Calculated properties

Cu (Fm-3m), cleavage through a sheet of Cd on Cu sites in the (100) plane, 3.92 Cd per nm² or 1 per 4 primitive cells of the plane, neutral cell, cut between atomic planes 1.79 Å apart; PBEsol on rescaled r2SCAN geometries (remark: the same calculation in r2SCAN missed its lab check); change in relaxed cleavage energy per cadmium atom (energy of segregation from the crystal to the cleaved surface, negative means embrittlement) -1.02 eV; relative change in relaxed work of separation with respect to the pure crystal -17.7 %